Task: estimate the r2SCAN+U result for SrLaFeTiO₆ in F4̄3m.
Answer: net magnetization 0.00 μ_B/atom